First-principles data

| crystal | space group | functional | result |
|---|---|---|---|
| Pb2CdO2Br2 | C2/m | r²SCAN+rVV10 | hole DOS effective mass 1.2 m_0; effective density of states in the valence band at 300 K 3.2e+19 cm⁻³; splitting of the top two valence bands 0.69 eV |
| C4H6Ag2F6O7S2 | P-1, no. 2 | r²SCAN+rVV10 | hole DOS effective mass 10 m_0; effective density of states in the valence band at 300 K 8.3e+20 cm⁻³; splitting of the top two valence bands 0.05 eV |
| monoclinic InSe | - | r²SCAN+rVV10 | hole DOS effective mass 0.67 m_0; effective density of states in the valence band at 300 K 1.4e+19 cm⁻³; splitting of the top two valence bands 0.88 eV |
| BiBr2F | Immm, no. 71 | r²SCAN+rVV10 | hole DOS effective mass 6.5 m_0; effective density of states in the valence band at 300 K 4.2e+20 cm⁻³; splitting of the top two valence bands 0.53 eV |
| SbPS | P1, no. 1 | r²SCAN+rVV10 | hole DOS effective mass 0.74 m_0; effective density of states in the valence band at 300 K 1.6e+19 cm⁻³; splitting of the top two valence bands 0.37 eV |
| CdSn2O2IBr | Cm, no. 8 | r²SCAN+rVV10 | hole DOS effective mass 3.0 m_0; effective density of states in the valence band at 300 K 1.3e+20 cm⁻³; splitting of the top two valence bands 0.38 eV |
| Y2NICl2 | C2/m, no. 12 | r²SCAN+rVV10 | hole DOS effective mass 7.1 m_0; effective density of states in the valence band at 300 K 4.7e+20 cm⁻³; splitting of the top two valence bands 0.22 eV |
| C3H5N2NaO4S | P21/c | r²SCAN+rVV10 | hole DOS effective mass 18 m_0; effective density of states in the valence band at 300 K 1.9e+21 cm⁻³; splitting of the top two valence bands 0.00 eV |
| NpSnBr6 | C2/m, no. 12 | r²SCAN+rVV10 | hole DOS effective mass 2.9 m_0; effective density of states in the valence band at 300 K 1.3e+20 cm⁻³; splitting between the top valence band and the next same-spin band 0.40 eV |
| C5H7N2O3PZn | P21/c, no. 14 | r²SCAN+rVV10 | hole DOS effective mass 4.6 m_0; effective density of states in the valence band at 300 K 2.5e+20 cm⁻³; splitting of the top two valence bands 0.00 eV |
| C12H14CuO7P2 | C2/c | r²SCAN+rVV10 | hole DOS effective mass 11 m_0; effective density of states in the valence band at 300 K 9.2e+20 cm⁻³; splitting between the top valence band and the next same-spin band 0.59 eV |
| MnPdBr6 | C2/m, no. 12 | r²SCAN+U+rVV10 | hole DOS effective mass 6.3 m_0; effective density of states in the valence band at 300 K 4e+20 cm⁻³; splitting between the top valence band and the next same-spin band 0.02 eV |
| NpSe2Cl2 | C2/m, no. 12 | r²SCAN+rVV10 | hole DOS effective mass 6.3 m_0; effective density of states in the valence band at 300 K 4e+20 cm⁻³; splitting between the top valence band and the next same-spin band 0.05 eV |
| TlTaOBr2Cl2 | C2, no. 5 | r²SCAN+rVV10 | hole DOS effective mass 1.4 m_0; effective density of states in the valence band at 300 K 4.4e+19 cm⁻³; splitting of the top two valence bands 0.24 eV |
| Bi2TeSI2 | Pm, no. 6 | r²SCAN+rVV10 | hole DOS effective mass 4.3 m_0; effective density of states in the valence band at 300 K 2.2e+20 cm⁻³; splitting of the top two valence bands 0.24 eV |
| SnGe2Se3 | P21/m, no. 11 | r²SCAN+rVV10 | hole DOS effective mass 0.43 m_0; effective density of states in the valence band at 300 K 7.1e+18 cm⁻³; splitting of the top two valence bands 0.30 eV |
| ZrGeTeSe3 | Cmc21, no. 36 | r²SCAN+rVV10 | hole DOS effective mass 0.62 m_0; effective density of states in the valence band at 300 K 1.2e+19 cm⁻³; splitting of the top two valence bands 0.37 eV |
| AgC4N3 | Ima2, no. 46 | r²SCAN+rVV10 | hole DOS effective mass 6.2 m_0; effective density of states in the valence band at 300 K 3.9e+20 cm⁻³; splitting of the top two valence bands 0.01 eV |
| ZnSn2F6 | C2/m, no. 12 | r²SCAN+rVV10 | hole DOS effective mass 9.4 m_0; effective density of states in the valence band at 300 K 7.2e+20 cm⁻³; splitting of the top two valence bands 0.00 eV |
| NbAsO4 | P-1 | r²SCAN+rVV10 | hole DOS effective mass 4.3 m_0; effective density of states in the valence band at 300 K 2.2e+20 cm⁻³; splitting of the top two valence bands 0.42 eV |
| PtTeSe4 | C2/m, no. 12 | r²SCAN+rVV10 | hole DOS effective mass 2.0 m_0; effective density of states in the valence band at 300 K 7.1e+19 cm⁻³; splitting of the top two valence bands 0.85 eV |
| In2ZrF6 | C2/m | r²SCAN+rVV10 | hole DOS effective mass 1.1 m_0; effective density of states in the valence band at 300 K 2.8e+19 cm⁻³; splitting of the top two valence bands 2.40 eV |
| OsBr2Cl6 | P21/c, no. 14 | r²SCAN+rVV10 | hole DOS effective mass 2.2 m_0; effective density of states in the valence band at 300 K 7.9e+19 cm⁻³; splitting between the top valence band and the next same-spin band 0.23 eV |
| Hg2TcBr8 | C2/m, no. 12 | r²SCAN+rVV10 | hole DOS effective mass 5.4 m_0; effective density of states in the valence band at 300 K 3.1e+20 cm⁻³; splitting between the top valence band and the next same-spin band 0.02 eV |
| CdMn2I6 | C2/m, no. 12 | r²SCAN+U+rVV10 | hole DOS effective mass 5.3 m_0; effective density of states in the valence band at 300 K 3e+20 cm⁻³; splitting between the top valence band and the next same-spin band 0.00 eV |
| SbOF3 | P21/c | r²SCAN+rVV10 | hole DOS effective mass 26 m_0; effective density of states in the valence band at 300 K 3.3e+21 cm⁻³; splitting of the top two valence bands 0.00 eV |
| Bi14O16(SO2)(SO4)4 | C2, no. 5 | DFT-r2SCAN | hole DOS effective mass 9.6 m_0; effective density of states in the valence band at 300 K 7.5e+20 cm⁻³; splitting of the top two valence bands 2.30 eV |
| CuTcCl6 | C2/m, no. 12 | r²SCAN+rVV10 | hole DOS effective mass 3.5 m_0; effective density of states in the valence band at 300 K 1.6e+20 cm⁻³; splitting between the top valence band and the next same-spin band 0.25 eV |
| FeAs2O | Pmc21, no. 26 | r²SCAN+rVV10 | hole DOS effective mass 5.6 m_0; effective density of states in the valence band at 300 K 3.3e+20 cm⁻³; splitting between the top valence band and the next same-spin band 0.02 eV |
| WO2F2 | Pmc21, no. 26 | r²SCAN+rVV10 | hole DOS effective mass 3.9 m_0; effective density of states in the valence band at 300 K 2e+20 cm⁻³; splitting of the top two valence bands 0.84 eV |
| BiSe2 | C2/m | r²SCAN+rVV10 | hole DOS effective mass 0.66 m_0; effective density of states in the valence band at 300 K 1.3e+19 cm⁻³; splitting of the top two valence bands 0.10 eV |
| FeAlH3 | Cmcm, no. 63 | r²SCAN+rVV10 | hole DOS effective mass 1.6 m_0; effective density of states in the valence band at 300 K 5.2e+19 cm⁻³; splitting of the top two valence bands 1.11 eV |